Simulation summary

r2SCAN+rVV10 gives SrTeO₃·H₂O (P2₁/c, monoclinic) an electron mass (at 12° from [101]) of 1.5 m_e, an electron mass (at 16° from [10−1]) of 2.0 m_e and an electron mass (along b) of 3.9 m_e.

r2SCAN+rVV10 shifted to the HSE06 gap predicts that the thallium cerium scandium sulfide Tl₃Ce₂ScS₆ (C2/m, monoclinic) has a calculated onset above band gap of 0.41 eV, an onset of direct absorption at 10 per μm of 4.48 eV, a direct absorption at 589 nm of 0.00 per μm and an efficiency of an ideal solar cell 0.5 μm thick by direct absorption of 8.9 %.

DFT-HSE06 gives C15H11BF2N2 (C2/c) a calculated band gap of 2.3 eV.

DFT-r2SCAN gives Y3Fe2Si4 (C2/m) a nearest neighbours (Fe–Si) of 2.31 Å and a nearest neighbours (Y–Si) of 2.92 Å.

DFT-r2SCAN gives the radium scandium americium oxide Ra₂ScAmO₆ (Fm3̄m, cubic) a formation energy of -3.1 eV per atom.

DFT-r2SCAN predicts that intermetallic Ti₃Fe₂Al₃ (P6̄2m, hexagonal) has a net magnetic moment of 0.2 μB per atom.

DFT-r2SCAN predicts that intermetallic La₃Ir₂Sn₄ (C2/m, monoclinic) has a shear modulus of 36.1 GPa, a Young's modulus of 93.8 GPa, a Poisson ratio of 0.30, a density of 8.98 g/cm³, a hydrostatic bulk modulus of 76.5 GPa and a universal anisotropy index of 1.3.

r2SCAN+rVV10 gives C₂₂H₁₀F₈ (P2₁/c, monoclinic) an electrons per atom (filled shells, C 2p) of 2.6, a band centre from the valence band top (filled shells, C 2p) of -5.07 eV, an electrons per atom (filled shells, H 1s) of 0.7, a band centre from the valence band top (filled shells, H 1s) of -5.70 eV, an electrons per atom (filled shells, F 2p) of 5.1 and a band centre from the valence band top (filled shells, F 2p) of -6.61 eV.

DFT-r2SCAN gives Ag₃RuO₃F₃ (R3, rhombohedral) a nearest neighbours (Ru–O) of 1.80 Å, a nearest neighbours (Ru–F) of 2.06 Å, a nearest neighbours (Ag–O) of 2.25 Å and a nearest neighbours (Ag–F) of 2.34 Å.

DFT-r2SCAN gives the barium indium ruthenium oxide Ba₃InRu₂O₉ (P3̄m1, trigonal) a net magnetic moment of 0.0 μB per atom.

r2SCAN+rVV10 predicts that BaPtAs (P213) has a permittivity at 633 nm (ε1) of 8.4 and a permittivity at 633 nm (ε2) of 12.

DFT-r2SCAN gives Fe2IrGe (F-43m) a volume of 13 Å³ per atom.

DFT-r2SCAN predicts that intermetallic Ca₄Ag₂In (P6₃/mmc, hexagonal) has a resistivity times mean free path along worst axis of 25.4 ×10⁻¹⁶ Ω m².

DFT-r2SCAN gives the barium gallium fluoride BaGaF₅ (P2₁2₁2₁, orthorhombic) an electrons per atom (filled shells, F 2p) of 5.7 and a band centre from the valence band top (filled shells, F 2p) of -1.25 eV.

r2SCAN+U+rVV10 gives the sodium nickel bromide Na₂NiBr₄ (Cmmm, orthorhombic) a mean electron effective mass of 4.30 electron masses.

DFT-r2SCAN gives intermetallic MnNi₄Zn₃ (R3̄m, rhombohedral) a volume of 12 Å³ per atom.